Computed values

| Crystal | Space group | Case | Method | Ionization potential [eV] | measured |
|---|---|---|---|---|---|
| MgTe | P4_2/mmc, #131 | (211) surface plane | r2SCAN+rVV10 | 5.99 | - |
| MgAl2O4 | I-42m | (110) surface | r²SCAN | 6.61 | - |
| HgZn3Se4 | I-42m, #121 | (102) surface plane | r2SCAN+rVV10 | 5.86 | - |
| NaAgMoO4 | Imma | (001) surface | r²SCAN | 6.06 | - |
| CaMnO3 | Pnma | (121) surface | r2SCAN+U | 6.64 | - |
| Rb7Cu6O13 | Cmcm, #63 | (010) surface plane | r2SCAN+U | 4.14 | - |
| Ca2SiO4 | P-3m1, #164 | (10-10) surface plane | r²SCAN | 4.80 | - |
| Li6Tc3N6HF2 | P6_3/mcm, #193 | (0001) surface plane | r²SCAN | 6.24 | - |
| Cs4HgP2 | R-3m | (0001) surface | r2SCAN+rVV10 | 1.91 | - |
| NbOBr2F | Imm2 | (010) surface | r2SCAN+rVV10 | 7.43 | - |
| corundum-type In2O3 | R-3c | (01-12) surface | r²SCAN | 6.17 | In2O3 (Ia-3): ionisation energy = 8.15 eV |
| MnGeO4 | Pmn21 | (010) surface | r2SCAN+U | 8.39 | - |